Simulation summary

DD-PBE0 on HSE06 geometries run on A-La2O3, Y_La center, charge +1, spin 1/2, about C1 symmetry, nucleus: La with 7 O at 2.32 to 2.78 Å, 2.78 Å from the atom with the most spin (remark: the isotropic part lacks core polarization) finished: isotropic ¹³⁹La hyperfine coupling a = -16.0 MHz, axial ¹³⁹La hyperfine coupling b (A∥ = a + 2b) = 2.25 MHz